DFT (PBE) gives Fe5Mo2P6W3 (Cm) a ΔH_f of -0.22 eV/atom.

DFT (r2SCAN) gives AgCuGa2Se4 (I-4) a ΔH_f of -0.55 eV/atom.

MACE-MPA-0 (machine-learned potential) gives O6PbSn2Sr (Pmm2) a ΔH_f of -1.94 eV/atom.

TPSS predicts that GeSb2SeTe3 (Imm2) (remark: doubtful: it includes the strain energy of another functional's geometry) has a ΔH_f of -0.05 eV/atom.